Bi3TeS2 (P-3m1)
functional: r²SCAN+rVV10
formation energy: -0.30 eV/atom

Tm2Te3 (Fddd)
functional: r²SCAN+rVV10
formation energy: -1.64 eV/atom

Rh2ZnH2 (I4/mmm)
functional: r2SCAN
formation energy: -0.18 eV/atom

Sr₂TaNb₄O₉ (strontium tantalum niobium oxide) (P4/mmm)
functional: r²SCAN+rVV10
formation energy: -2.87 eV/atom

AlNOZn (Pca2₁)
functional: r²SCANh
formation energy: -1.71 eV/atom

CaPdAl3 (I4mm)
functional: r2SCAN
formation energy: -0.58 eV/atom

CrF₃ (chromium fluoride) (R3̄c)
functional: r2SCAN
formation energy: -3.10 eV/atom
measured: formation enthalpy -265.2 kcal/mol (298 K)

ZrTiIr (I4mm)
functional: r2SCAN
formation energy: -0.67 eV/atom

MoP (P-6m2)
functional: r2SCAN
formation energy: -0.70 eV/atom

ScZr3N4 (Pm-3m)
functional: r2SCAN
formation energy: -2.02 eV/atom

NbNiP (niobium nickel phosphide) (Pnma)
functional: r²SCAN+rVV10
formation energy: -0.93 eV/atom

Ni₂Bi₃ intermetallic (R3̄c)
functional: r²SCAN+rVV10
formation energy: 0.03 eV/atom

CaBi2Te4 (R-3m)
functional: r²SCAN+rVV10
formation energy: -0.72 eV/atom

MgBeSn₂P₄ (magnesium beryllium tin phosphide) (I4̄)
functional: HSE06
formation energy: -0.31 eV/atom

Sc4S3 (R-3m)
functional: r2SCAN
formation energy: -1.79 eV/atom

Cu₅In intermetallic (P6̄2m)
functional: r2SCAN
formation energy: 0.01 eV/atom